With LAK with a full core hole on r²SCAN geometries, we obtain for an O atom (neighbours Ga at 1.88 Å (which has 4 O), Zn at 1.99 Å (4 O), Zn at 2.00 Å (4 O), Zn at 2.08 Å (5 O)) in a-Ga-Zn-O (cation ratio Ga:Zn = 1:5) (pristine, quenched model 5, 1 eV broadening, energies calibrated against the measured ZnO peak) (remark: not checked against measurements; a learned potential made the glass) a cross section at the 1st of 3 maxima in the O K-edge NEXAFS spectrum of 1.20 Mb, an O K-edge XAS peak cross-section (peak 2 of 3) of 1.07 Mb and an O K-edge NEXAFS cross section at the 3rd of 3 maxima of 0.45 Mb.

Calculations on an O atom (neighbours Ga at 1.83 Å (which has 4 O), Ga at 1.86 Å (3 O), In at 2.21 Å (6 O); 2.3 Å from the defect) at an O vacancy (charge 0; the missing O was bonded to 3 Ga; nearest metals Ga at 1.6 Å, Ga at 1.7 Å, Ga at 2.4 Å, Ga at 2.8 Å and Ga at 3.2 Å) in a-In–Ga–Zn–O with cation ratio In:Ga:Zn = 1:4:1 (spectral broadening 1 eV, measured ZnO peak used as the energy calibration standard) with r²SCAN with half a core hole (remark: not checked against measurements; a learned potential made the glass) yield a cross section at the 1st of 3 maxima in the O K-edge NEXAFS spectrum of 1.10 Mb, an O K-edge XAS peak cross-section (peak 2 of 3) of 0.82 Mb and an O K-edge NEXAFS cross section at the 3rd of 3 maxima of 0.54 Mb.

Calculations on an O atom (neighbours Ga at 1.81 Å (which has 4 O), Ga at 1.94 Å (5 O), In at 2.29 Å (6 O), In at 2.29 Å (6 O)) in amorphous InGaZnO4 cooled from the melt at 3 K/ps (pristine, quenched model 8, 1 eV broadening, energies calibrated against the measured ZnO peak) with r²SCAN with a full core hole (remark: not checked against measurements; a learned potential made the glass) yield a cross section at the 1st of 2 maxima in the O K-edge NEXAFS spectrum of 0.86 Mb and an O K-edge XAS peak cross-section (peak 2 of 2) of 1.01 Mb.

Calculations on an O atom (neighbours Ga at 1.81 Å (which has 4 O), Ga at 2.03 Å (6 O), Ga at 2.05 Å (5 O), Ga at 2.19 Å (5 O); 2.34 Å from the defect) at an O vacancy (charge +2; the missing O was bonded to 3 Ga; nearest metals Ga at 2.1 Å, Ga at 2.5 Å, Ga at 2.8 Å, Ga at 3.1 Å and Ga at 3.2 Å) in a-In-Ga-O (cation ratio In:Ga = 1:5) (spectral broadening 1 eV, measured ZnO peak used as the energy calibration standard) with r²SCAN with half a core hole (remark: not checked against measurements; a learned potential made the glass) yield a cross section at the 1st of 2 maxima in the O K-edge NEXAFS spectrum of 1.09 Mb and an O K-edge XAS peak cross-section (peak 2 of 2) of 1.11 Mb.

Calculations on an O atom (neighbours Ga at 1.81 Å (which has 4 O), In at 2.10 Å (6 O), In at 2.11 Å (6 O); 3.83 Å from the defect) at an O vacancy (charge +2; the missing O was bonded to 1 In and 2 Ga; nearest metals Ga at 1.8 Å, Ga at 2.2 Å, In at 2.7 Å, Ga at 3.5 Å and Ga at 3.5 Å) in a-In-Ga-O (cation ratio In:Ga = 1:2) (spectral broadening 1 eV, measured ZnO peak used as the energy calibration standard) with r²SCAN with half a core hole (remark: not checked against measurements; a learned potential made the glass; includes a lasting rearrangement of the glass) yield a cross section at the 1st of 2 maxima in the O K-edge NEXAFS spectrum of 1.16 Mb and an O K-edge XAS peak cross-section (peak 2 of 2) of 1.04 Mb.

Calculations on an O atom (neighbours Ga at 1.84 Å (which has 4 O), Ga at 1.92 Å (5 O), Zn at 1.97 Å (4 O)) in amorphous Ga-Zn oxide (Ga:Zn = 1:1) (defect-free, quenched sample 6, 1 eV broadening, energy scale calibrated to ZnO's measured peak) with r²SCAN with a full core hole (remark: not checked against measurements; a learned potential made the glass) yield a cross section at the 1st of 3 maxima in the O K-edge NEXAFS spectrum of 1.24 Mb, an O K-edge XAS peak cross-section (peak 2 of 3) of 1.02 Mb and an O K-edge NEXAFS cross section at the 3rd of 3 maxima of 0.48 Mb.

Calculations on an O atom (neighbours Ga at 1.84 Å (which has 4 O), Ga at 1.87 Å (5 O), Zn at 2.08 Å (4 O), Zn at 2.17 Å (5 O); 2.47 Å from the defect) at an O vacancy (charge +2; the missing O was bonded to 3 Ga; nearest metals Ga at 2.4 Å, Ga at 2.5 Å, Ga at 2.6 Å, Ga at 2.8 Å and Zn at 3.0 Å) in a-Ga-Zn-O (cation ratio Ga:Zn = 2:1) (spectral broadening 1 eV, measured ZnO peak used as the energy calibration standard) with LAK with a full core hole on r²SCAN geometries (remark: not checked against measurements; a learned potential made the glass; includes a lasting rearrangement of the glass) yield a cross section at the 1st of 2 maxima in the O K-edge NEXAFS spectrum of 1.21 Mb and an O K-edge XAS peak cross-section (peak 2 of 2) of 0.92 Mb.

Calculations on an O atom (neighbours Ga at 1.90 Å (which has 4 O), Ga at 1.93 Å (4 O), Ga at 2.21 Å (5 O), In at 2.22 Å (6 O)) in amorphous In-Ga-Zn oxide (In:Ga:Zn = 3:2:1) (defect-free, quenched sample 4, 1 eV broadening, energy scale calibrated to ZnO's measured peak) with LAK with a full core hole on r²SCAN geometries (remark: not checked against measurements; a learned potential made the glass) yield a cross section at the 1st of 2 maxima in the O K-edge NEXAFS spectrum of 1.23 Mb and an O K-edge XAS peak cross-section (peak 2 of 2) of 0.63 Mb.